Simulation summary

With r²SCAN+D3(BJ), we obtain for a 2D form of Sb2 Se1 Te2 (space group P21/m) (layer number N = 1) a formation energy per atom of -0.10 eV/atom.
Calculations on Ag2 Cu1 Sn3 (space group R-3c) with hybrid DFT (HSE06) yield a formation energy per atom of 0.08 eV/atom.
With DFT-PBEsol, we obtain for CoPt2Ni2Si4 (space group P3m1) a formation energy per atom of -0.38 eV/atom.
With rMS-RPBEl, we obtain for In2 Mg1 O6 Si1 (space group I4/m) a formation energy per atom of -1.79 eV/atom.
Calculations on In2CrAlO6 (space group R3) with DFT (r2SCAN) yield a formation energy per atom of -2.30 eV/atom.
With SevenNet-l3i5 (machine-learned potential), we obtain for a 2D form of Cl2 O2 Pb2 Sr1 (space group C2/m) (layer number N = 1) (remark: doubtful: it includes the strain energy of another functional's geometry) a formation energy per atom of -1.70 eV/atom.
Calculations on Na4Zn2TiSnS2Se6 (space group Cm) with MACE-MPA-0+D3(BJ) (machine-learned potential) yield a formation energy per atom of -0.90 eV/atom.
Calculations on Bi1 Ca2 O6 Sb1 (space group R-3) with MACE-MPA-0+D3(BJ) (machine-learned potential) yield a formation energy per atom of -2.32 eV/atom.
With DFT (LDA), we obtain for Hf5N4 (space group I4/m) (remark: doubtful: it includes the strain energy of another functional's geometry) a formation energy per atom of -1.98 eV/atom.
Calculations on a 2D form of 1T-cobalt diselenide (layer number N = 1) with PET-OMat-S (machine-learned potential) (remark: doubtful: it includes the strain energy of another functional's geometry) yield a formation energy per atom of -0.26 eV/atom.
Calculations on ZrSi3S8 (space group P-3m1) with r²SCAN+D3(BJ) yield a formation energy per atom of -0.90 eV/atom.
Calculations on ordered H3In0.5Ga0.5NF3 (space group Cm) with DFT (r2SCAN) yield a formation energy per atom of -1.69 eV/atom.
Calculations on Cu1 In1 Se4 Sn1 (space group Imma) with DFT (r2SCAN) yield a formation energy per atom of -0.49 eV/atom.
Calculations on As4 Ga7 P3 (space group R3m) with DFT (r2SCAN) yield a formation energy per atom of -0.48 eV/atom.
Calculations on MgZnSe2 (space group P3m1) with PET-OMat-S+D3(BJ) (machine-learned potential) yield a formation energy per atom of -0.93 eV/atom.
With PET-OMat-S (machine-learned potential), we obtain for Al1 Ga1 Se3 (space group Cmc21) (remark: doubtful: it includes the strain energy of another functional's geometry) a formation energy per atom of -0.69 eV/atom.